First-principles data

With RS-DDH, we obtain for SbBrCl3 in P1 a computed ε(lowest unoccupied) − ε(highest occupied) of 3.381 eV. Calculations on a lithium-on-copper substitution (LiCu) (site 5 of 6) in CoCu6Al3 in P3m1 (4.17% Li-doped) with DFT-r2SCAN yield a unit cell dimension a of 2.661 Å, a c lattice constant of 20.41 Å, a mean distance between the dopant and its 12 nearest neighbours of 2.623 Å and a relative variation of the volume per atom of 0.325 %. Calculations on In substituting for Mg in Mg2Pd8Zn in Cmmm (1 in 6) with DFT-r2SCAN yield an electronic density of states near the Fermi level (within about 0.4 eV) of 0.682 states/eV per atom. With DFT-HSE06, we obtain for LaHS2 in P21/m (remark: doubtful) a mh* (harmonic average over directions) of 0.660 mₑ. Calculations on the (001) surface of Sc2MoO6 in P42/mnm (9.3 Å film) with SCAN+rVV10 yield an ionization energy of 4.85 eV. With DFT-HSE06, we obtain for an arsenic-on-bismuth substitution (AsBi) in Au4InBiSb2 in I4/mmm (1 out of 4) an energy of substitution of 0.26 eV. Calculations on SrSc4Zn5 in P4/mmm with DFT-PBEsol yield a wavenumber of the lowest-lying optical phonon at the Brillouin zone centre (negative if imaginary) of 57.40 1/cm. With DFT-PBEsol, we obtain for TlZnCl3 in C2/m an average electron effective mass of 0.60 mₑ. Calculations on Tl3PO4 (thallium(I) phosphate) in P63 with DFT-HSE06 yield an E_f of -1.62 eV atom⁻¹. Calculations on a (001)-oriented Ca2CdSb2 surface in Pnma (film thickness 8.7 Å) with AM05 yield an electron affinity χ of 2.38 eV. With DFT-r2SCAN, we obtain for ZrCoSi in Pnma a unit cell dimension a of 6.454 Å, a b of 3.845 Å and a c lattice constant of 7.074 Å. Calculations on the (101) surface of BaRh2Ge2 in I4/mmm (3.9 Å film) with DFT-HSE06 yield a computed band gap of 0.00 eV. Calculations on Ni5Cu7 in Pmm2 with DFT-r2SCAN yield an electronic density of states near the Fermi level (within about 0.4 eV) of 0.770 states/eV per atom, a spin polarization around the Fermi energy of -47.41 % and a maximum atom-resolved spin moment of 0.655 μB. With DFT-r2SCAN, we obtain for SrCl4 in P-1 a unit cell dimension a of 5.321 Å, a b of 7.852 Å, a c lattice constant of 7.853 Å, a ρ of 2.606 g cm⁻³, a mean distance to the closest neighbouring atom of 2.529 Å and a smallest interatomic separation of 2.078 Å. With r2SCAN+D3(BJ)-ATM, we obtain for a (100)-oriented MgLaNO surface in Pca21 (film thickness 14.2 Å) an ionization energy of 3.48 eV. Calculations on an antimony-on-germanium substitution (SbGe) (site 1 of 2) in Zn3Ga2Ge3N8 in P-4 (8.33% Sb-doped) with DFT-HSE06 yield a computed widest band gap in the vicinity of the Fermi level of 2.370 eV and a computed ε(lowest unoccupied) − ε(highest occupied) of 0.000 eV.